| compound | space group | system | method | remark | result |
|---|---|---|---|---|---|
| Mg3SSe2 | P3m1 | - | PBEsol | - | CBM effective mass 0.21 m0 |
| YSn$_{3}$ | Fm$\bar{3}$m | P = 1 GPa | PBEsol | - | lowest optical phonon frequency at Γ (imaginary shown as negative) 79.01 cm^-1 |
| BiSb$_{3}$S$_{6}$ | - | 2D sheet | HSE06@PBE | - | theoretical direct gap E$_{g}$,dir 1.919 eV |
| α-germanium selenide | - | - | PET-OMat-S (machine-learned potential) | doubtful: it includes the strain energy of another functional's geometry | energy per atom referenced to the R3m structure 4.57 meV/atom |